Relaxed structures from a DFT study of B on C's site next to Ge on C's site in C (Fd-3m)

They can include metastable forms and reference structures, such as a clean host or a free molecule. Learned potentials proposed many of the starting structures, and made any amorphous part.

A periodic cell (BC254Ge, charge +1), relaxed in HSE06:
256
Lattice="-7.0907 7.0907 7.0907 7.0907 -7.0907 7.0907 7.0907 7.0907 -7.0907" pbc="T T T"
C 6.202 6.201 -6.2
C 5.318 7.089 -5.315
C 6.201 4.431 -4.431
C 4.432 6.204 -4.43
C 5.316 5.318 -3.545
C 3.546 7.091 -3.546
C 2.662 2.66 -2.659
C 6.201 2.659 -2.659
C 4.431 4.429 -2.661
C 7.964 4.435 -2.655
C 2.661 6.203 -2.661
C 6.2 6.207 -2.659
C 4.431 7.977 -2.661
C 3.547 1.775 -1.774
C 1.779 3.544 -1.769
C 5.316 3.546 -1.772
C 3.545 5.313 -1.777
C 7.081 5.323 -1.767
C 5.314 7.091 -1.773
C 3.542 8.862 -1.778
C 10.637 1.748 -1.745
C 8.836 3.558 -1.745
C 2.663 0.89 -0.887
C 6.202 0.89 -0.889
C 9.749 0.873 -0.871
C 0.906 2.656 -0.867
C 4.432 2.66 -0.886
C 7.967 2.652 -0.877
C 2.661 4.429 -0.887
C 6.2 4.432 -0.884
C 4.429 6.195 -0.895
C 2.65 7.972 -0.9
C 0.004 -0.005 0.009
C 3.547 0.01 -0.009
C 7.095 0.008 -0.004
C 10.638 -0.009 0.011
C 1.783 1.773 0.01
C 5.318 1.775 -0.001
C 8.864 1.771 0.005
C 0.008 3.542 0.011
C 3.546 3.544 0.001
C 7.085 3.548 0.006
C 1.77 5.31 -0.002
C 5.314 5.317 0.001
C 3.536 7.07 -0.02
C 1.735 8.859 -0.037
C 2.603 9.734 0.833
C 2.658 -0.872 0.873
C 6.212 -0.87 0.878
C 9.754 -0.888 0.891
C 0.888 0.887 0.89
C 4.432 0.891 0.884
C 7.979 0.89 0.888
C 11.523 0.884 0.892
C -0.885 2.657 0.892
C 2.664 2.658 0.892
C 6.202 2.659 0.888
C 9.749 2.659 0.889
C 0.887 4.427 0.891
C 4.431 4.43 0.887
C 7.974 4.432 0.89
C 2.65 6.19 0.882
C 6.201 6.205 0.889
C 0.869 7.968 0.878
C 4.414 7.951 0.861
C 0.871 11.522 0.873
C 3.546 -1.745 1.748
C 3.378 8.752 1.662
C 1.744 10.634 1.748
C 10.637 -1.775 1.776
C 7.127 -1.736 1.769
C 1.773 0.005 1.771
C 5.322 0.008 1.769
C 8.874 0.009 1.774
C 0 1.772 1.776
C 3.548 1.774 1.774
C 7.091 1.775 1.772
C 10.638 1.774 1.775
C -1.775 3.542 1.775
C 1.774 3.543 1.776
C 5.317 3.545 1.773
C 8.863 3.546 1.774
C -0.01 5.306 1.774
C 3.542 5.312 1.772
C 7.089 5.317 1.776
C 1.735 7.053 1.769
C 5.31 7.088 1.78
C -0.009 8.859 1.769
C -1.776 10.633 1.774
C -0.006 12.408 1.771
C 6.257 -2.604 2.644
C 2.603 7.923 2.644
C 9.753 -2.659 2.66
C 0.876 -0.877 2.652
C 4.433 -0.877 2.657
C 7.997 -0.867 2.657
C -0.889 0.888 2.66
C 2.658 0.889 2.659
C 6.206 0.891 2.658
C 9.755 0.891 2.659
C -2.659 2.658 2.659
C 0.886 2.658 2.66
C 4.431 2.659 2.659
C 7.977 2.66 2.659
C -0.892 4.426 2.659
C 2.658 4.428 2.66
C 6.203 4.43 2.66
C 0.866 6.184 2.657
C 4.429 6.196 2.662
C -0.892 7.975 2.658
C -2.66 9.749 2.659
C 0.876 9.747 2.657
C 7.105 -3.544 3.547
C 8.869 -1.77 3.544
C 5.342 -1.745 3.544
C -0.006 0.005 3.548
C 3.546 0.006 3.545
C 7.099 0.01 3.543
C -1.774 1.773 3.546
C 1.772 1.774 3.546
C 5.316 1.775 3.543
C 8.865 1.775 3.543
C -3.545 3.544 3.544
C -0.002 3.543 3.545
C 3.545 3.544 3.545
C 7.089 3.544 3.544
C -1.776 5.316 3.543
C 1.769 5.311 3.544
C 5.318 5.312 3.548
C -0.011 7.081 3.543
C 3.543 7.075 3.547
C 1.744 8.839 3.544
C -1.776 8.864 3.543
C -3.545 10.635 3.545
C -0.007 10.635 3.545
C 1.745 -1.746 3.559
B 3.283 -3.284 3.807
C 7.984 -2.657 4.434
C 2.655 -0.874 4.435
C 6.217 -0.872 4.432
C 0.883 0.889 4.432
C 4.431 0.889 4.432
C 7.977 0.89 4.427
C -0.887 2.659 4.43
C 2.66 2.659 4.43
C 6.199 2.658 4.426
C 9.749 2.66 4.428
C -2.661 4.432 4.428
C 0.887 4.429 4.429
C 4.43 4.428 4.432
C 7.977 4.429 4.43
C -4.43 6.203 4.43
C -0.891 6.203 4.427
C 2.656 6.196 4.434
C 6.208 6.19 4.44
C -2.659 7.982 4.426
C 0.871 7.963 4.432
C 6.257 -4.448 4.488
C 4.502 -2.637 4.455
C 4.447 7.923 4.488
C 2.636 9.679 4.455
C 5.342 -3.547 5.346
C 7.095 -1.772 5.319
C 3.532 -1.746 5.345
C 1.767 0.009 5.324
C 5.319 0.005 5.317
C 8.861 -0.003 5.311
C -0.002 1.776 5.318
C 3.544 1.774 5.318
C 7.08 1.773 5.307
C -1.772 3.548 5.313
C 1.777 3.545 5.313
C 5.315 3.543 5.316
C 8.859 3.544 5.312
C -3.545 5.321 5.311
C 0.002 5.32 5.311
C 3.546 5.311 5.322
C 7.093 5.31 5.32
C -5.311 7.088 5.32
C -1.774 7.1 5.307
C 1.771 7.085 5.319
C -0.006 8.862 5.317
C 7.127 -5.323 5.355
C 5.322 7.053 5.355
C 6.212 -6.213 6.221
C 4.433 -4.434 6.214
C 2.655 -2.656 6.217
C 6.217 -2.659 6.219
C 0.883 -0.884 6.208
C 4.438 -0.877 6.214
C 7.977 -0.888 6.203
C -0.889 0.888 6.205
C 2.658 0.889 6.207
C 6.2 0.887 6.202
C -2.662 2.661 6.197
C 0.895 2.661 6.195
C 4.43 2.658 6.204
C 7.957 2.656 6.184
C -4.435 4.434 6.197
C -0.882 4.44 6.191
C 2.661 4.429 6.204
C 6.199 4.427 6.204
C -6.204 6.203 6.204
C -2.657 6.224 6.184
C 0.887 6.204 6.203
C 4.433 6.184 6.224
C 5.322 -5.323 7.1
C 3.546 -3.547 7.097
C 1.767 -1.768 7.1
C 5.319 -1.774 7.096
C -0.005 0.004 7.095
C 3.542 0.005 7.096
C 7.082 -0.005 7.086
C -1.78 1.779 7.088
C 1.772 1.776 7.092
C 5.314 1.772 7.09
C -3.548 3.547 7.076
C 3.545 3.543 7.092
C 7.08 3.542 7.082
C 0.02 3.553 7.071
C -5.32 5.319 7.086
C 1.779 5.32 7.088
C 5.316 5.306 7.1
C -1.769 5.354 7.054
C -2.644 4.487 7.924
C 4.431 -2.659 7.98
C 2.658 -0.884 7.981
C 6.2 -0.889 7.979
C 0.885 0.888 7.98
C 4.43 0.888 7.979
C -0.861 2.676 7.951
C 2.66 2.659 7.978
C 6.199 2.657 7.975
C 0.899 4.44 7.973
C 4.431 4.426 7.982
C -1.662 3.712 8.752
C 3.544 -1.773 8.865
C 1.772 0.001 8.867
C 5.314 -0.001 8.863
C 0.002 1.779 8.871
C 3.544 1.773 8.864
C 1.778 3.548 8.863
C 2.66 -2.661 9.75
C 4.43 -0.887 9.749
C -4.455 4.454 9.679
C 0.895 -0.896 9.752
C -0.861 0.86 9.767
C 2.66 0.886 9.75
Ge -2.679 2.678 9.769
C 0.893 2.661 9.752
C 1.777 -1.778 10.636
C 0.02 -0.021 10.644
C 3.545 0 10.635
C 1.778 1.771 10.639
C -1.662 1.661 10.803
C 0.899 0.881 11.531

A periodic cell (BC254Ge, net moment 1 μB), relaxed in HSE06:
256
Lattice="-7.0907 7.0907 7.0907 7.0907 -7.0907 7.0907 7.0907 7.0907 -7.0907" pbc="T T T"
C 6.202 6.202 -6.2
C 7.084 5.32 -5.318
C 5.317 7.091 -5.315
C 6.201 4.432 -4.431
C 4.431 6.204 -4.431
C 7.085 3.546 -3.545
C 5.316 5.318 -3.545
C 3.546 7.091 -3.546
C 2.661 2.659 -2.659
C 6.201 2.659 -2.659
C 4.431 4.429 -2.662
C 7.966 4.434 -2.656
C 6.201 6.207 -2.659
C 4.43 7.977 -2.661
C 9.702 2.614 -2.611
C 3.546 1.775 -1.774
C 7.084 1.772 -1.771
C 1.777 3.544 -1.77
C 5.316 3.545 -1.773
C 3.545 5.311 -1.779
C 7.084 5.321 -1.77
C 5.315 7.09 -1.775
C 3.542 8.862 -1.778
C 10.632 1.756 -1.749
C 8.833 3.542 -1.743
C 2.663 0.89 -0.887
C 6.202 0.89 -0.888
C 9.749 0.876 -0.873
C 0.904 2.657 -0.868
C 4.431 2.66 -0.886
C 7.96 2.658 -0.87
C 2.66 4.428 -0.888
C 6.201 4.431 -0.884
C 4.428 6.191 -0.899
C 2.651 7.971 -0.9
C 0.003 -0.004 0.008
C 3.546 0.009 -0.007
C 7.094 0.007 -0.003
C 10.637 -0.008 0.01
C 1.782 1.774 0.009
C 5.317 1.775 0
C 8.861 1.772 0.006
C 0.007 3.544 0.01
C 3.546 3.544 0.001
C 7.081 3.545 0.009
C 1.77 5.311 -0.002
C 5.315 5.315 -0.001
C 3.54 7.064 -0.026
C 1.739 8.861 -0.034
C 2.609 9.734 0.84
C 2.659 -0.873 0.876
C 6.211 -0.872 0.88
C 9.753 -0.887 0.891
C 0.888 0.888 0.89
C 4.432 0.89 0.885
C 7.979 0.89 0.889
C 11.522 0.885 0.891
C -0.886 2.658 0.891
C 2.663 2.658 0.891
C 6.2 2.66 0.891
C 9.749 2.659 0.889
C 0.886 4.427 0.891
C 4.43 4.43 0.887
C 7.974 4.431 0.89
C 2.651 6.191 0.881
C 6.203 6.203 0.888
C 4.413 7.942 0.852
C 0.871 7.97 0.88
C 0.872 11.522 0.876
C 3.396 8.739 1.649
C 10.637 -1.775 1.775
C 3.541 -1.75 1.756
C 7.124 -1.74 1.771
C 1.77 0.006 1.772
C 5.32 0.007 1.771
C 8.873 0.009 1.774
C -0.001 1.773 1.775
C 3.547 1.774 1.775
C 7.09 1.775 1.774
C 10.637 1.774 1.775
C -1.775 3.543 1.775
C 1.774 3.544 1.775
C 5.316 3.545 1.775
C 8.863 3.545 1.774
C -0.01 5.308 1.774
C 3.542 5.313 1.772
C 7.091 5.315 1.775
C 1.739 7.057 1.771
C 5.314 7.084 1.777
C -0.008 8.861 1.771
C -1.775 10.634 1.775
C 1.749 10.639 1.756
C 2.611 -2.612 2.614
C 6.25 -2.61 2.644
C 2.609 7.93 2.644
C 9.752 -2.659 2.66
C 0.869 -0.87 2.658
C 4.432 -0.879 2.658
C 7.995 -0.868 2.657
C -0.891 0.89 2.66
C 2.658 0.889 2.66
C 6.205 0.89 2.659
C 9.754 0.891 2.659
C -2.66 2.659 2.659
C 0.886 2.659 2.66
C 4.431 2.659 2.66
C 7.977 2.66 2.659
C -0.892 4.427 2.659
C 2.658 4.428 2.66
C 6.203 4.43 2.66
C 0.868 6.186 2.657
C 4.43 6.197 2.661
C -0.891 7.976 2.659
C -2.66 9.75 2.66
C 0.878 9.749 2.658
C 7.102 -3.545 3.546
C 8.868 -1.77 3.544
C 1.743 -1.744 3.542
C 5.334 -1.75 3.549
C -0.01 0.009 3.546
C 3.544 0.005 3.546
C 7.098 0.009 3.544
C -1.775 1.774 3.545
C 1.772 1.774 3.546
C 5.316 1.774 3.544
C 8.864 1.775 3.544
C -3.545 3.544 3.544
C -0.001 3.544 3.545
C 3.546 3.544 3.545
C 7.089 3.544 3.544
C -1.776 5.316 3.544
C 1.769 5.313 3.544
C 5.319 5.313 3.548
C -3.545 7.091 3.544
C -0.01 7.083 3.544
C 3.544 7.078 3.546
C 1.749 8.846 3.549
C -1.775 8.865 3.544
C -3.545 10.635 3.545
B 3.349 -3.35 3.742
C 7.982 -2.658 4.434
C 2.655 -0.876 4.435
C 6.214 -0.873 4.432
C 9.751 -0.888 4.429
C 0.883 0.889 4.432
C 4.431 0.889 4.432
C 7.977 0.89 4.428
C -0.887 2.659 4.43
C 2.661 2.659 4.429
C 6.199 2.658 4.427
C 9.749 2.659 4.429
C -2.66 4.432 4.429
C 0.887 4.43 4.429
C 4.43 4.428 4.432
C 7.978 4.428 4.43
C -4.429 6.203 4.43
C -0.891 6.204 4.428
C 2.657 6.198 4.433
C 6.209 6.191 4.439
C -2.659 7.982 4.427
C 0.872 7.966 4.432
C 6.25 -4.447 4.482
C 4.476 -2.612 4.479
C 4.446 7.93 4.482
C 5.334 -3.542 5.341
C 7.093 -1.772 5.319
C 3.548 -1.744 5.348
C 1.769 0.005 5.321
C 5.318 0.006 5.32
C 8.86 -0.003 5.311
C 0 1.775 5.316
C 3.545 1.774 5.318
C 7.081 1.774 5.308
C -1.772 3.547 5.313
C 1.779 3.545 5.311
C 5.315 3.544 5.317
C 8.86 3.544 5.313
C -3.545 5.321 5.313
C 0.002 5.32 5.311
C 3.546 5.313 5.321
C 7.093 5.311 5.321
C -5.312 7.088 5.321
C -1.775 7.099 5.308
C 1.771 7.087 5.319
C 7.124 -5.32 5.352
C 5.32 7.057 5.352
C 6.211 -6.212 6.22
C 4.432 -4.433 6.212
C 2.655 -2.656 6.215
C 6.214 -2.66 6.218
C 0.884 -0.885 6.206
C 4.432 -0.87 6.221
C 7.976 -0.888 6.203
C -0.888 0.887 6.203
C 2.659 0.889 6.207
C 6.2 0.888 6.202
C -2.661 2.66 6.197
C 0.899 2.661 6.192
C 4.43 2.659 6.204
C 7.958 2.657 6.186
C -4.434 4.433 6.199
C -0.882 4.439 6.191
C 2.661 4.43 6.203
C 6.2 4.427 6.204
C -6.204 6.203 6.205
C -2.658 6.222 6.186
C 0.887 6.205 6.203
C 4.433 6.186 6.223
C 5.32 -5.321 7.098
C 3.544 -3.545 7.096
C 1.769 -1.77 7.097
C 5.318 -1.771 7.097
C -0.003 0.002 7.093
C 3.545 0.009 7.1
C 7.082 -0.004 7.087
C -1.777 1.776 7.084
C 1.774 1.775 7.09
C 5.315 1.773 7.091
C -3.547 3.546 7.079
C 0.026 3.55 7.065
C 3.546 3.544 7.092
C 7.08 3.544 7.083
C -5.32 5.319 7.088
C 1.779 5.32 7.088
C 5.316 5.308 7.1
C -1.771 5.351 7.057
C -0.853 2.677 7.943
C -2.644 4.481 7.93
C 4.431 -2.659 7.98
C 2.659 -0.884 7.98
C 6.2 -0.889 7.979
C 0.887 0.887 7.978
C 4.43 0.89 7.981
C 2.66 2.659 7.978
C 6.2 2.658 7.976
C 0.899 4.439 7.972
C 4.431 4.427 7.982
C -1.649 3.694 8.739
C 3.545 -1.773 8.865
C 1.774 -0.001 8.866
C 5.315 0 8.864
C 0.006 1.776 8.867
C 3.545 1.774 8.865
C 1.777 3.547 8.862
C 4.43 -0.887 9.75
C 2.661 -2.662 9.75
C 0.899 -0.899 9.753
C -0.853 0.852 9.768
C 2.66 0.886 9.751
Ge -2.67 2.67 9.761
C 0.893 2.66 9.751
C 1.779 -1.78 10.636
C 0.026 -0.027 10.641
C 1.777 1.771 10.638
C -1.649 1.648 10.785
C 0.899 0.881 11.53

A periodic cell (BC254Ge, charge -1), relaxed in HSE06:
256
Lattice="-7.0907 7.0907 7.0907 7.0907 -7.0907 7.0907 7.0907 7.0907 -7.0907" pbc="T T T"
C 7.963 6.14 -4.368
C 6.165 7.994 -4.393
C 5.317 5.318 -3.545
C 8.855 5.282 -3.51
C 7.084 7.082 -3.529
C 5.288 8.864 -3.517
C 9.749 2.655 -2.656
C 4.433 4.434 -2.661
C 7.981 4.409 -2.636
C 6.197 6.206 -2.649
C 4.416 7.98 -2.643
C 7.092 1.771 -1.772
C 5.324 3.548 -1.775
C 8.861 3.532 -1.76
C 3.548 5.325 -1.776
C 7.091 5.314 -1.767
C 1.772 7.092 -1.773
C 5.312 7.091 -1.765
C 3.537 8.862 -1.765
C 6.207 0.886 -0.887
C 9.747 0.885 -0.886
C 4.444 2.665 -0.892
C 7.978 2.652 -0.88
C 11.518 2.659 -0.887
C 2.665 4.445 -0.893
C 6.207 4.433 -0.884
C 9.749 4.429 -0.882
C 0.887 6.207 -0.886
C 4.432 6.208 -0.884
C 2.655 7.978 -0.882
C 0.886 9.747 -0.887
C 4.43 9.748 -0.883
C 2.657 11.512 -0.893
C 1.896 1.911 -0.138
C 7.091 0.001 0.002
C 5.322 1.773 -0.001
C 8.862 1.77 0.003
C 12.397 1.773 -0.001
C 7.092 3.544 0.002
C 10.631 3.548 0.002
C 3.574 3.575 -0.001
C 1.774 5.323 -0.002
C 5.326 5.326 0.001
C 0.003 7.092 0.003
C 3.544 7.092 0.002
C 1.771 8.862 0.002
C -0.001 10.632 -0.001
C 3.549 10.63 0.001
C 1.781 12.392 -0.006
C 6.206 -0.887 0.887
C 9.747 -0.886 0.886
Ge 0.9 0.873 0.9
C 4.436 0.885 0.887
C 7.977 0.886 0.887
C 11.515 0.887 0.886
C 2.698 2.698 0.869
C 6.207 2.659 0.886
C 9.747 2.659 0.887
C 0.886 4.438 0.886
C 4.447 4.448 0.884
C 7.977 4.432 0.886
C -0.887 6.207 0.887
C 2.659 6.207 0.886
C 6.208 6.209 0.885
C 0.887 7.977 0.887
C 4.431 7.977 0.886
C -0.887 9.747 0.886
C 2.659 9.748 0.887
C 0.887 11.518 0.887
C 7.092 -1.772 1.772
C 5.322 -0.002 1.775
C 8.862 0.001 1.771
C 12.4 0.001 1.772
C 3.561 1.779 1.781
C 7.091 1.771 1.771
C 10.631 1.775 1.774
C 8.862 3.545 1.772
C 1.771 3.554 1.772
C 5.325 3.551 1.772
C -0.002 5.323 1.774
C 3.547 5.322 1.771
C 7.092 5.319 1.771
C -1.773 7.092 1.772
C 1.771 7.092 1.771
C 5.318 7.091 1.771
C 0.002 8.862 1.771
C 3.545 8.862 1.772
C 1.774 10.632 1.775
C -0.006 12.392 1.781
B 1.924 -0.152 1.924
C -0.138 1.911 1.897
C 4.443 -0.892 2.665
C 7.978 -0.882 2.655
C 11.519 -0.886 2.659
C 2.723 0.901 2.723
C 6.206 0.886 2.659
C 9.747 0.887 2.659
C 0.869 2.698 2.698
C 4.442 2.666 2.657
C 7.976 2.655 2.655
C 11.509 2.666 2.665
C -0.893 4.445 2.665
C 2.659 4.435 2.659
C 6.207 4.431 2.655
C 9.745 4.434 2.658
C 0.886 6.207 2.659
C 4.429 6.205 2.655
C -0.882 7.978 2.655
C 2.654 7.976 2.655
C 0.887 9.748 2.659
C 4.434 9.746 2.658
C -0.893 11.512 2.657
C 2.664 11.511 2.665
C 5.324 -1.775 3.548
C 8.863 -1.763 3.536
C 7.092 0.001 3.545
C 10.632 0.002 3.547
C 5.324 1.772 3.549
C 8.862 1.771 3.544
C 3.545 3.546 3.545
C 7.092 3.538 3.537
C 10.629 3.548 3.548
C -1.776 5.325 3.548
C 1.771 5.322 3.547
C 5.315 5.315 3.538
C 8.861 5.316 3.542
C 0.002 7.092 3.544
C 3.535 7.091 3.536
C 7.089 7.089 3.54
C -1.765 8.862 3.537
C 1.772 8.862 3.545
C 5.315 8.861 3.541
C 0.001 10.63 3.549
C 3.547 10.63 3.547
C 3.581 0.008 3.581
C 1.781 1.779 3.562
C -0.001 3.575 3.574
C 4.433 -2.661 4.433
C 7.98 -2.641 4.414
C 2.664 -0.892 4.443
C 6.208 -0.885 4.435
C 9.749 -0.882 4.429
C 0.887 0.885 4.436
C 7.977 0.886 4.432
C -0.892 2.665 4.444
C 2.657 2.666 4.442
C 6.206 2.656 4.43
C 9.745 2.656 4.432
C -2.661 4.434 4.433
C 0.884 4.448 4.447
C 4.429 4.43 4.429
C 7.974 4.416 4.416
C -0.884 6.208 4.432
C 2.655 6.205 4.429
C 6.197 6.198 4.418
C -2.643 7.979 4.416
C 0.886 7.977 4.432
C 4.414 7.974 4.414
C -0.883 9.748 4.43
C 4.454 0.882 4.455
C 5.318 -3.546 5.318
C 8.863 -3.512 5.285
C 3.547 -1.775 5.324
C 7.093 -1.768 5.315
C 1.774 -0.002 5.322
C 5.331 0.002 5.331
C -0.001 1.773 5.322
C 3.549 1.772 5.324
C 7.092 1.771 5.319
C -1.776 3.548 5.324
C 5.315 3.539 5.315
C 8.863 3.538 5.312
C 1.772 3.551 5.326
C -3.546 5.318 5.317
C 0.001 5.326 5.326
C 3.538 5.315 5.315
C 7.09 5.289 5.288
C -1.765 7.091 5.312
C 1.771 7.091 5.318
C 5.284 7.091 5.285
C -3.517 8.864 5.288
C 3.54 8.861 5.315
C 7.995 -4.387 6.16
C 6.204 -2.655 6.204
C 0.887 -0.887 6.206
C 4.434 -0.885 6.208
C -0.887 0.886 6.207
C 2.659 0.886 6.206
C 6.211 0.885 6.211
C 0.886 2.659 6.207
C 4.43 2.656 6.206
C -0.885 4.433 6.208
C 2.655 4.431 6.207
C 6.199 4.42 6.199
C -2.649 6.206 6.198
C 0.885 6.209 6.209
C 4.418 6.198 6.197
C 7.96 6.165 6.165
C -4.393 7.994 6.165
C 6.16 7.959 6.16
C 6.952 6.967 6.952
C 7.09 -3.534 7.09
C 1.772 -1.772 7.092
C 5.315 -1.768 7.093
C 0.002 0.001 7.092
C 3.545 0.001 7.092
C -1.772 1.771 7.092
C 1.771 1.771 7.092
C 5.319 1.771 7.092
C 0.002 3.544 7.092
C 3.537 3.538 7.092
C -1.767 5.314 7.091
C 1.771 5.319 7.092
C 5.288 5.289 7.09
C -3.529 7.082 7.085
C 3.54 7.089 7.089
C 6.16 -4.387 7.995
C 4.414 -2.641 7.98
C 2.654 -0.882 7.978
C 0.887 0.886 7.977
C 4.431 0.886 7.977
C -0.88 2.652 7.978
C 2.655 2.655 7.976
C -2.636 4.409 7.981
C 0.886 4.432 7.977
C 4.416 4.416 7.975
C -4.368 6.14 7.963
C 6.165 6.165 7.96
C 5.284 -3.512 8.863
C 3.535 -1.763 8.863
C 1.771 0.001 8.862
C 0.003 1.77 8.862
C 3.544 1.771 8.862
C -1.76 3.532 8.862
C 1.772 3.545 8.862
C 5.312 3.538 8.863
C -3.51 5.282 8.855
C 3.541 5.316 8.861
C 0.886 -0.886 9.747
C 4.429 -0.882 9.749
C -0.887 0.885 9.747
C 2.659 0.887 9.747
C 0.887 2.659 9.747
C 4.432 2.656 9.746
C -0.882 4.429 9.749
C 2.658 4.434 9.746
C 3.547 0.002 10.632
C 1.774 1.775 10.631
C 0.002 3.548 10.631
C 3.548 3.548 10.629
C 2.659 -0.886 11.519
C 0.886 0.887 11.516
C -0.887 2.659 11.518
C 2.665 2.666 11.509
C 1.771 0.001 12.4
C -0.001 1.773 12.397
